According to r²SCAN+rVV10, a Ru atom (bonded to 10 C, and to Al of the surface) of intact adsorbed Ru(EtCp)2 on clean α-Al2O3(0001) (surface coverage 0.73 nm⁻²) has a shortest Ru-C bond distance of 2.17 Å, a longest Ru–C bond length of 2.21 Å, an adsorbate–substrate bond distance d(Ru–Al) of 2.96 Å and a height h above the top non-H atom of the adsorbate-free slab of 3.4 Å.